Computed values

1. fluorinated bixbyite In2O3(111), with 3.4 bridging F per nm², etch step *InF + *O + HF(g) + HF(g) → *InF-F + *O-H + HF(g) (HF splitting its H-F bond over InF and O, with a second HF as the proton's relay), at a site with one In that starts bonded to O at 2.15, O at 2.16, O at 2.20, O at 2.25, O at 2.27 and F at 2.28 Å, 1.78 nm² cell: rev-vdW-DF2//r2SCAN+rVV10 (remark: not checked against measurements) reaction energy from separated reactants to separated products -0.91 eV